Calculated properties

Tc4GeSi in P4/mmm, no. 123 by PBEsol → ρ 10.16 g/cc, energy above the lowest-energy combination of other phases 3 meV atom⁻¹, Fermi-level density of states 0.50 per eV per atom
TiVGeSi3 in P3_112, no. 151 by r2SCAN → ρ 5.18 g/cc, energy above the lowest-energy combination of other phases 90 meV atom⁻¹, atomisation energy per atom 4.95 eV per atom, Fermi-level density of states 0.28 per eV per atom
Ti6GaSbH2 in I4/mmm, no. 139 by r2SCAN → ρ 5.79 g/cc, atomisation energy per atom 4.29 eV per atom, Fermi-level density of states 0.691 per eV per atom
scandium carbodiimide in R-3c, no. 167 by r2SCAN → ρ 2.35 g/cc, energy above the lowest-energy combination of other phases -66 meV atom⁻¹, atomisation energy per atom 6.29 eV per atom
calcium platinum oxide (CaPt3O6) in Cmmm, no. 65 by r2SCAN → ρ 10.09 g/cc, energy above the lowest-energy combination of other phases -37 meV atom⁻¹, atomisation energy per atom 4.86 eV per atom
aluminum niobium oxide (AlNbO3) in P-6m2, no. 187 by r2SCAN → ρ 5.49 g/cc, energy above the lowest-energy combination of other phases 0 meV atom⁻¹, atomisation energy per atom 6.66 eV per atom
La2NpO4S in R-3m, no. 166 by r2SCAN+U → ρ 7.31 g/cc, energy above the lowest-energy combination of other phases 27 meV atom⁻¹
intermetallic Mn2CuBi2 in P-6m2, no. 187 by r2SCAN → ρ 9.20 g/cc, energy above the lowest-energy combination of other phases 213 meV atom⁻¹, atomisation energy per atom 2.84 eV per atom, Fermi-level density of states 0.44 per eV per atom
lead pyrotantalate in Cmc2_1, no. 36 by r2SCAN → ρ 9.48 g/cc, atomisation energy per atom 6.26 eV per atom
Th2ScH6 in Immm by r2SCAN → ρ 7.78 g/cc, energy above the lowest-energy combination of other phases 28 meV atom⁻¹, atomisation energy per atom 3.91 eV per atom, Fermi-level density of states 0.18 per eV per atom
lanthanum rhodium tin antimonide (LaRh4Sn3Sb9) in R3, no. 146 by r2SCAN+rVV10 → ρ 8.24 g/cc, energy above the lowest-energy combination of other phases -13 meV atom⁻¹, atomisation energy per atom 4.28 eV per atom, Fermi-level density of states 0.00 per eV per atom
K2Zn2As2Br in I4/mmm, no. 139 by r2SCAN → ρ 4.09 g/cc, energy above the lowest-energy combination of other phases 42 meV atom⁻¹, atomisation energy per atom 2.53 eV per atom, Fermi-level density of states 0.16 per eV per atom
TiP-type hafnium monophosphide by r2SCAN → ρ 9.68 g/cc, energy above the lowest-energy combination of other phases -151 meV atom⁻¹, atomisation energy per atom 6.31 eV per atom, Fermi-level density of states 0.27 per eV per atom [measured: density = 9.78 g/cm³ (hexagonal, theoretical density)]
scandium niobium boride (ScNb2B6) in P6/mmm, no. 191 by r2SCAN → ρ 5.83 g/cc, energy above the lowest-energy combination of other phases 1 meV atom⁻¹, atomisation energy per atom 6.88 eV per atom, Fermi-level density of states 0.22 per eV per atom
barium calcium antimonide (Ba2CaSb2) in I-42d, no. 122, no spin by r2SCAN+rVV10 → ρ 4.67 g/cc, atomisation energy per atom 3.66 eV per atom
MgZn3S4 in P-43m by r2SCAN+rVV10 → ρ 3.60 g/cc, energy above the lowest-energy combination of other phases 27 meV atom⁻¹, atomisation energy per atom 3.52 eV per atom